First-principles data

the gas-phase dissociative electron attachment e⁻ + CoOCl2 → CoCl2⁻ + O was studied in B2GP-PLYP-D3(BJ)//ωB97X-D3(BJ) (remark: not checked against measurements; spin-contaminated), where its thermochemical reaction threshold ΔE(0 K) equals -1.66 eV.
Within B2GP-PLYP-D3(BJ)//ωB97X-D3(BJ), the gas-phase ion-pair formation e⁻ + CHBr2 → CHBr⁺ + Br⁻ + e⁻ (remark: not checked against measurements) is found to have a thermochemical reaction threshold ΔE(0 K) of 8.64 eV.
the gas-phase dissociative electron attachment e⁻ + EtCOOH → C2H5 + HOCO⁻ (parent molecule: propionic acid) was studied in B2GP-PLYP-D3(BJ)//ωB97X-D3(BJ) (remark: not checked against measurements), where its thermochemical reaction threshold ΔE(0 K) equals 2.52 eV.
Within CCSD(T)//ωB97X-D3(BJ), the gas-phase dissociative electron attachment e⁻ + InH2(NHtBu) → InH2 + NHtBu⁻ (remark: not checked against measurements) is found to have a thermochemical reaction threshold ΔE(0 K) of 2.31 eV.
Within PBE0-D3(BJ)//ωB97X-D3(BJ), the gas-phase ion-pair formation e⁻ + WOF4(NHMe2) → WF4(NHMe2)⁺ + O⁻ + e⁻ (remark: not checked against measurements) is found to have a thermochemical reaction threshold ΔE(0 K) of 12.81 eV.
dissociative electron attachment to gas-phase HfOCl2 yielding O⁻ and HfCl2 was studied in PBE0-D3(BJ)//ωB97X-D3(BJ) (remark: not checked against measurements), where its thermochemical reaction threshold ΔE(0 K) equals 5.79 eV.
Within ωB97M-V//ωB97X-D3(BJ), the gas-phase ion-pair formation e⁻ + InCl2(dmae) → InCl(dmae)⁺ + Cl⁻ + e⁻ (dmae: 2-dimethylaminoethoxo) (remark: not checked against measurements) is found to have a thermochemical reaction threshold ΔE(0 K) of 7.01 eV.
Within ωB97M-V//ωB97X-D3(BJ), O⁻ formation from gaseous NbOF2 by electron-induced ion-pair dissociation, leaving NbF2⁺ (remark: not checked against measurements; unsure, as CCSD(T) disagrees) is found to have a thermochemical reaction threshold ΔE(0 K) of 13.59 eV.